Calculated properties

[RPBE//rev-vdW-DF2] loss of one Cl atom from adsorbed MoCl₅ to the surface, forming MoCl₄* and Cl*, on Si-terminated Mo₃Si(110) (remark: this method puts whole depositions too far uphill): reaction energy with each species adsorbed separately = -0.31 eV
[optB88-vdW//r²SCAN+rVV10] clean TiN(100), reaction Ru(EtCp)2 → C14H17Ru* + H* (by C-H scission, on the surface's metal atoms; Ru(EtCp)2 = bis(ethylcyclopentadienyl)ruthenium) at a full inhibitor layer of N,N-dimethylaniline (bound by PhNMe2 → C8H10N* + ½ H2; 2.2 per nm²), lateral cell area: 1.78 nm² (remark: not checked against measurements): ΔE, separated reactants → adsorbed products = 1.49 eV
[rev-vdW-DF2//r²SCAN+rVV10] wurtzite-type CoO(0001) surface with a bridging OH coverage of 5.7 nm⁻² (model of the native oxide of Co), reaction HfCl4 → HfCl3* + Cl*, lateral cell area: 1.40 nm² (remark: not checked against measurements; this method nearly closes the oxide's gap): ΔE_rxn (separated reactants → adsorbed products, surface annealed) = -3.07 eV
[r²SCAN+rVV10//rev-vdW-DF2] the reaction CH3Cl* → CH3* + Cl* on Si-terminated CoSi2(111) (remark: not checked against measurements): reaction energy with each species adsorbed separately = -1.73 eV
[RPBE//rev-vdW-DF2] C–F bond cleavage in chemisorbed CF, leaving C and F adatoms on Ir(111) (remark: not checked against measurements): reaction energy with each species adsorbed separately = 0.67 eV
[rev-vdW-DF2//r²SCAN+rVV10] bare monoclinic ZrO2(-111), etch step *OH + *OH → *O + H2O(g) (H2O forming from OH and a neighbouring OH; once the site has reacted with 2 HBr), 1.33 nm² cell (remark: not checked against measurements; the initial surface may have a lower form): reaction energy with the separated products as the final state = 2.34 eV, E_rxn to the adsorbed product state = 0.71 eV
[r²SCAN+rVV10] clean In0.5Ga0.5P(110), reaction Ga(CH3)3(g) → Ga(CH3)2* + CH3* (dissociative adsorption; Ga(CH3)2 goes to the P atom and CH3 to the Ga atom) at two bonded surface atoms (bare Ga and bare P), 1.36 nm² cell (remark: not checked against measurements; one random arrangement of the alloy): reaction energy relative to the separated reactants = -1.47 eV
[optB88-vdW//r²SCAN+rVV10] bare Ge(100), with buckled dimers (p(2×2)), reaction PH3 → PH2* + H*, 1.28 nm² cell (remark: not checked against measurements): ΔE, separated reactants → adsorbed products = -1.05 eV